Calculated properties

tetragonal (P42/nmc) ZrO2 with N on 3.12% of the anion sites and F on 3.12% of the anion sites, stress-free, Zr32O60N2F2 cell | r2SCAN (remark: not checked against measurements) | smallest pseudocubic lattice constant: 5.104 Å | intermediate-length cell edge in the pseudocubic setting: 5.104 Å | longest edge of the pseudocubic cell: 5.235 Å
manganese-doped ZrO2, antipolar orthorhombic phase (Pbca), 6.25% of cation sites doped, 3.12% of oxygen sites vacant as compensation, stress-free, one quasi-random Zr30Mn2O62 cell | r2SCAN+rVV10 (remark: not checked against measurements) | smallest pseudocubic lattice constant: 5.024 Å | intermediate-length cell edge in the pseudocubic setting: 5.107 Å | longest edge of the pseudocubic cell: 5.254 Å
antipolar orthorhombic (Pbca) HfO2, clamped to the polar phase's (101) plane at 0% biaxial strain, in its own lowest orientation | PBEsol (remark: not checked against measurements) | smallest pseudocubic lattice constant: 5.018 Å | intermediate-length cell edge in the pseudocubic setting: 5.042 Å | longest edge of the pseudocubic cell: 5.212 Å
tetragonal (P42/nmc) ZrO2:Ca with Ca at a cation-site fraction of 3.12% and compensating V_O at an O-site fraction of 1.56%, clamped to the polar phase's (111) plane at -1% biaxial strain, in its own lowest orientation, one quasi-random Zr31CaO63 cell | r2SCAN+rVV10 (remark: not checked against measurements) | smallest pseudocubic lattice constant: 5.083 Å | intermediate-length cell edge in the pseudocubic setting: 5.084 Å | longest edge of the pseudocubic cell: 5.191 Å
centrosymmetric orthorhombic (Pbcn) Hf0.5Zr0.5O2 with Te dopants on 3.12% of the metal sites, stress-free, one quasi-random Zr16Hf15TeO64 cell | r2SCAN+rVV10 (remark: not checked against measurements) | smallest pseudocubic lattice constant: 4.972 Å | intermediate-length cell edge in the pseudocubic setting: 5.206 Å | longest edge of the pseudocubic cell: 5.675 Å
Ti-doped monoclinic ZrO2 (P21/c) with 6.25% of cation sites substituted, clamped to the polar phase's (111) plane at +1% biaxial strain, in its own lowest orientation, one quasi-random Zr30Ti2O64 cell | LDA (remark: not checked against measurements) | smallest pseudocubic lattice constant: 4.882 Å | intermediate-length cell edge in the pseudocubic setting: 5.029 Å | longest edge of the pseudocubic cell: 5.256 Å
monoclinic (P21/c) Hf0.5Zr0.5O2 with Er on 6.25% of the cation sites and compensating vacancies on 1.56% of the O sites, clamped to the polar phase's (111) plane at 0% biaxial strain, in its own lowest orientation, one quasi-random Hf15Zr15Er2O63 cell | r2SCAN+rVV10 (remark: not checked against measurements; the monoclinic phase is strongly distorted) | smallest pseudocubic lattice constant: 5.097 Å | intermediate-length cell edge in the pseudocubic setting: 5.184 Å | longest edge of the pseudocubic cell: 5.372 Å
tetragonal (P42/nmc) Hf0.5Zr0.5O2 with uncompensated vacancies on 3.12% of the O sites, stress-free, one quasi-random Hf16Zr16O62 cell | LDA (remark: not checked against measurements) | smallest pseudocubic lattice constant: 5.012 Å | intermediate-length cell edge in the pseudocubic setting: 5.013 Å | longest edge of the pseudocubic cell: 5.098 Å
tetragonal ZrO2 (P42/nmc), clamped to the polar phase's (011) plane at -1% biaxial strain, in its own lowest orientation | r2SCAN (remark: not checked against measurements) | smallest pseudocubic lattice constant: 5.081 Å | intermediate-length cell edge in the pseudocubic setting: 5.081 Å | longest edge of the pseudocubic cell: 5.233 Å
tetragonal (P42/nmc) ZrO2 with Mg on 6.25% of the cation sites and compensating vacancies on 3.12% of the O sites, stress-free, one quasi-random Zr30Mg2O62 cell | LDA (remark: not checked against measurements) | smallest pseudocubic lattice constant: 5.026 Å | intermediate-length cell edge in the pseudocubic setting: 5.029 Å | longest edge of the pseudocubic cell: 5.083 Å
tetragonal (P42/nmc) ZrO2:La,H with La at a cation-site fraction of 6.25% and H at an anion-site fraction of 3.12%, stress-free, one quasi-random Zr30La2O62H2 cell | LDA (remark: not checked against measurements) | smallest pseudocubic lattice constant: 5.059 Å | intermediate-length cell edge in the pseudocubic setting: 5.078 Å | longest edge of the pseudocubic cell: 5.131 Å
tetragonal (P42/nmc) ZrO2 with Er on 6.25% of the cation sites and compensating vacancies on 1.56% of the O sites, clamped to the polar phase's (111) plane at -2% biaxial strain, in its own lowest orientation, one quasi-random Zr30Er2O63 cell | LDA (remark: not checked against measurements) | smallest pseudocubic lattice constant: 5.019 Å | intermediate-length cell edge in the pseudocubic setting: 5.029 Å | longest edge of the pseudocubic cell: 5.096 Å
HfO2:N in the monoclinic P21/c phase, N on 6.25% of the anion sublattice, compensating V_O on 3.12% of sites, stress-free, Hf32O58N4 cell | HSE06 (remark: not checked against measurements) | smallest pseudocubic lattice constant: 5.142 Å | intermediate-length cell edge in the pseudocubic setting: 5.174 Å | longest edge of the pseudocubic cell: 5.305 Å
tetragonal Hf0.5Zr0.5O2 (P42/nmc) whose O sites are 3.12% vacant, uncompensated, clamped to the polar phase's (111) plane at -2% biaxial strain, in its own lowest orientation, one quasi-random Hf16Zr16O62 cell | LDA (remark: not checked against measurements) | smallest pseudocubic lattice constant: 4.995 Å | intermediate-length cell edge in the pseudocubic setting: 4.996 Å | longest edge of the pseudocubic cell: 5.106 Å
tetragonal polymorph of ZrO2 (P42/nmc) with 6.25% of its cation sites taken by La and 3.12% by Mo, stress-free, one quasi-random Zr29La2MoO64 cell | LDA (remark: not checked against measurements) | smallest pseudocubic lattice constant: 5.074 Å | intermediate-length cell edge in the pseudocubic setting: 5.074 Å | longest edge of the pseudocubic cell: 5.140 Å
tetragonal polymorph of ZrO2 (P42/nmc) with 12.5% of its cation sites taken by Sc and 12.5% by Nb, stress-free, one quasi-random Zr24Sc4Nb4O64 cell | PBEsol (remark: not checked against measurements) | smallest pseudocubic lattice constant: 5.049 Å | intermediate-length cell edge in the pseudocubic setting: 5.062 Å | longest edge of the pseudocubic cell: 5.166 Å
tetragonal (P42/nmc) HfO2 with In on 6.25% of the cation sites and compensating vacancies on 1.56% of the O sites, stress-free, one quasi-random Hf30In2O63 cell | LDA (remark: not checked against measurements; the tetragonal cell is distorted, and is tetragonal only on average) | smallest pseudocubic lattice constant: 5.014 Å | intermediate-length cell edge in the pseudocubic setting: 5.036 Å | longest edge of the pseudocubic cell: 5.115 Å
tetragonal polymorph of Hf0.5Zr0.5O2 (P42/nmc) with 12.5% of its cation sites taken by Al and 6.25% by W, stress-free, one quasi-random Hf13Zr13Al4W2O64 cell | r2SCAN (remark: not checked against measurements; the tetragonal cell is distorted, and is tetragonal only on average) | smallest pseudocubic lattice constant: 5.034 Å | intermediate-length cell edge in the pseudocubic setting: 5.049 Å | longest edge of the pseudocubic cell: 5.242 Å
tetragonal (P42/nmc) HfO2 with Bi on 6.25% of the cation sites and compensating vacancies on 1.56% of the O sites, stress-free, one quasi-random Hf30Bi2O63 cell | r2SCAN (remark: not checked against measurements; the tetragonal cell is distorted, and is tetragonal only on average) | smallest pseudocubic lattice constant: 5.104 Å | intermediate-length cell edge in the pseudocubic setting: 5.112 Å | longest edge of the pseudocubic cell: 5.191 Å
In-Nb co-doped m-ZrO2 (P21/c), 12.5 cat% In and 12.5 cat% Nb, stress-free, one quasi-random Zr24In4Nb4O64 cell | HSE06 (remark: not checked against measurements) | smallest pseudocubic lattice constant: 5.136 Å | intermediate-length cell edge in the pseudocubic setting: 5.171 Å | longest edge of the pseudocubic cell: 5.335 Å
polar orthorhombic (Pca21) ZrO2 with Si on 6.25% of the cation sites, clamped to the polar phase's (001) plane at 0% biaxial strain, in its own lowest orientation, one quasi-random Zr30Si2O64 cell | PBEsol (remark: not checked against measurements) | smallest pseudocubic lattice constant: 5.038 Å | intermediate-length cell edge in the pseudocubic setting: 5.042 Å | longest edge of the pseudocubic cell: 5.290 Å
tetragonal (P42/nmc) Hf0.5Zr0.5O2 with Ga on 6.25% of the cation sites and compensating vacancies on 1.56% of the O sites, clamped to the polar phase's (111) plane at +1% biaxial strain, in its own lowest orientation, one quasi-random Hf15Zr15Ga2O63 cell | LDA (remark: not checked against measurements; the tetragonal cell is distorted, and is tetragonal only on average) | smallest pseudocubic lattice constant: 5.022 Å | intermediate-length cell edge in the pseudocubic setting: 5.032 Å | longest edge of the pseudocubic cell: 5.131 Å
tetragonal (P42/nmc) ZrO2 with Sr on 3.12% of the cation sites and compensating vacancies on 1.56% of the O sites, stress-free, one quasi-random Zr31SrO63 cell | r2SCAN (remark: not checked against measurements) | smallest pseudocubic lattice constant: 5.111 Å | intermediate-length cell edge in the pseudocubic setting: 5.112 Å | longest edge of the pseudocubic cell: 5.225 Å
centrosymmetric orthorhombic (Pbcn) Hf0.5Zr0.5O2 with Ti dopants on 18.8% of the metal sites, stress-free, one quasi-random Hf13Zr13Ti6O64 cell | r2SCAN (remark: not checked against measurements) | smallest pseudocubic lattice constant: 4.879 Å | intermediate-length cell edge in the pseudocubic setting: 5.162 Å | longest edge of the pseudocubic cell: 5.686 Å